Calculated properties

## Zr3RuW2Si3, (010) film, about 12 Å thick ({10-10} on the underlying hexagonal axes), with Ti for the outermost Si
revPBE results
near-Fermi-level density of states (DOS, window half-width ≈ 0.2 eV): 0.883 states/eV per atom

## demicheleite-(Br) (BiSBr), Hf_Bi center, 1 in 8
r2SCAN+D3(BJ) results
lattice constant a: 7.997 angstrom
b-axis lattice constant: 4.033 angstrom
c-axis length: 10.08 angstrom
average nearest-neighbor distance at the 5-coordinate dopant site: 2.652 angstrom
ΔV_atom/V_atom: -1.402 %

## magnesium zinc oxide (Mg2Zn5O7) in R3m, Al_Zn center (site 5 of 5), 1 in 15
DFT (r2SCAN) results
ΔE_sub: -2.56 eV

## ZnAl2O4 spinel in Fd-3m, neutral Zn vacancy, 28-atom cell
LAK results
total spin magnetic moment of the cell: 2 Bohr magnetons
maximum local spin moment: 0.405 Bohr magnetons

## Bi5SbTe9, neutral V_Te center (site 5 of 9) in a sheet, 30-atom cell
DFT (r2SCAN) results
ionization energy: 5.13 eV

## Ge6SnC in Cm
DFT-PBEsol results
remark: doubtful: the cell and its end members may not have kept one structure
excess enthalpy over a mechanical mixture of P3m1 Ge3Sn and P3m1 Ge3C: 11.9 meV per atom

## Cs4Ga3BSe12 in P1
mBJ results
directionally averaged hole effective mass (harmonic mean): 2.771 mₑ

## Sb2AsPF in C2/m
DFT-PBEsol results
near-Fermi-level density of states (DOS, window half-width ≈ 0.4 eV): 0.173 states/eV per atom

## titanium silicide (TiSi) in Cmmm, (100) slab, 9.0 Å film
r2SCAN+rVV10 results
remark: doubtful: it includes the strain energy of another functional's geometry
γ_surf: 1.84 J/m2

## zincblende HgSe (110) surface in F-43m, 6.7 Å film
DFT-PBE results
γ_surf: 0.16 J/m2

## manganese aluminum germanide (MnAlGe), slab model of the (001) surface, about 12 Å thick, with Mg for the outermost Al
DFT-PBEsol results
calculated band gap Eg: 0.00 eV

## Co-Al compound CoAl5, slab model of the (001) surface, about 13 Å thick ({111} on the underlying cubic axes)
DFT (LDA) results
workfunction: 4.25 eV

## titanium oxide (TiO2) in C222_1, H_O center (site 3 of 3), 1 in 24
DFT-PBE results
remark: doubtful: the moment doesn't fit the electron count, so bands are partly filled on this k-mesh
calculated widest gap in the density of states around EF: 3.235 eV
calculated energy gap between occupied and unoccupied states: 0.000 eV
lab value: undoped TiO2 (anatase, I41/amd): band gap = 3.2 eV

## Hf3C2N (100) surface in C2/m, 20.5 Å film
DFT-PBEsol results
workfunction: 3.12 eV

## CoGa2 in P4/mmm
DFT (r2SCAN) results
remark: doubtful: it includes the strain energy of another functional's geometry
E_form: -0.16 eV per atom

## ordered Si0.5Ge0.5 (11-20) surface in P3m1, 4.0 Å film, hydrogen-capped
DFT (LDA) results
ionization energy: 5.09 eV